When Ba2AgO2Cl (R-3m) is calculated with HSEsol, the computed bandgap energy is 3.9 eV.
We ran HSE06 on PbTe2 (Pa-3) and found that its computed bandgap energy is 0.5 eV.
When LaYCu2S4 (P-3m1) (+1.5% biaxial strain in the (11-20) plane, other dimensions held) is calculated with HSE06, the computed bandgap energy is 3.0 eV.
When Ca4BaTe5 (I4/mmm) is calculated with DD-RSH-CAM, the computed bandgap energy is 2.5 eV.
When TaNbPt2S6Se2 (Cm) (-4.5% biaxial strain in the (001) plane) is calculated with HSE06+D3(BJ), the computed bandgap energy is 0.0 eV.
We ran LDA on Mo2Pt2Se7Te (P3m1) (fixed Zr2Pt2Se7Te cell) and found that its computed bandgap energy is 0.0 eV.
We ran HSE03+SOC on Ti4TaV3Mn2 (Amm2) (uniaxial [100] strain of +3%) and found that its computed bandgap energy is 0.0 eV.
We ran PBEsol on Si5C4Ge (Cm) and found that its computed bandgap energy is 0.0 eV.